Compound  Space group  System  Theory  Remark  Result
4H-SiC  -  O on the C site complexed with S on the C site, minimum-energy configuration at every charge state  DD-r2SCAN  not checked against measurements  P_min (q = +2, EF at VBM), lowest principal value of the elastic dipole tensor Pij (P > 0 for expansion) 2.3 eV; second-largest principal value of the elastic dipole tensor Pij at q = +2 with the Fermi level at the valence band edge (positive sign for expansion) 11.6 eV; P1 in the +2 charge state for EF = Ev (elastic dipole principal values ordered P1 ≥ P2 ≥ P3, positive for dilatation of the crystal) 32.2 eV
monoclinic HfO2  P21/c  Sn on Hf's site next to Y on Hf's site, in its lowest form at each charge  r2SCAN  not checked against measurements  P_min (q = -1, EF at VBM), lowest principal value of the elastic dipole tensor Pij (P > 0 for expansion) 6.2 eV; second-largest principal value of the elastic dipole tensor Pij at q = -1 with the Fermi level at the valence band edge (positive sign for expansion) 8.8 eV; P1 in the -1 charge state for EF = Ev (elastic dipole principal values ordered P1 ≥ P2 ≥ P3, positive for dilatation of the crystal) 17.1 eV
AlN  -  Sc on the Al site complexed with Si on the Al site, minimum-energy configuration at every charge state  r2SCAN  not checked against measurements  P_min (q = +1, EF at VBM), lowest principal value of the elastic dipole tensor Pij (P > 0 for expansion) 1.8 eV; second-largest principal value of the elastic dipole tensor Pij at q = +1 with the Fermi level at the valence band edge (positive sign for expansion) 4.3 eV; P1 in the +1 charge state for EF = Ev (elastic dipole principal values ordered P1 ≥ P2 ≥ P3, positive for dilatation of the crystal) 7.6 eV
wurtzite GaN  P63mc  Li on Ga's site next to P on N's site, in its lowest form at each charge  DD-r2SCAN  not checked against measurements  P_min (q = -2, EF at VBM), lowest principal value of the elastic dipole tensor Pij (P > 0 for expansion) 16.8 eV; second-largest principal value of the elastic dipole tensor Pij at q = -2 with the Fermi level at the valence band edge (positive sign for expansion) 16.8 eV; P1 in the -2 charge state for EF = Ev (elastic dipole principal values ordered P1 ≥ P2 ≥ P3, positive for dilatation of the crystal) 20.1 eV
rutile GeO₂  P4₂/mnm, #136  Fe on the Ge site, minimum-energy configuration at every charge state  DD-r2SCAN  the supercell may bias an open shell's anisotropy; not checked against measurements  P_min (q = +1, EF at VBM), lowest principal value of the elastic dipole tensor Pij (P > 0 for expansion) -3.7 eV; second-largest principal value of the elastic dipole tensor Pij at q = +1 with the Fermi level at the valence band edge (positive sign for expansion) -1.1 eV; P1 in the +1 charge state for EF = Ev (elastic dipole principal values ordered P1 ≥ P2 ≥ P3, positive for dilatation of the crystal) 2.7 eV